First-principles data

compound & space group & system & theory & remark & result \\
\hline
Pb2MgZnS4 & Pm, no. 6 & on the lattice of Pb2MgZnSe4 & r²SCAN & doubtful: a control may not isolate what it is meant to, or may not be quite as described & CBM effective mass 0.53 m0 \\
Zr3Ir2Cu & P4/mmm, no. 123 & - & HSE & - & DOS near E_F (about ±0.2 eV) 0.394 states/eV per atom \\
Cs4Li2PBi & Amm2, no. 38 & - & LDA & - & average volume per atom 36.3 A^3/atom \\
SnGeBi4Se8 & R3m & - & GGA-PBEsol & - & calculated minimum direct band gap 0.653 eV \\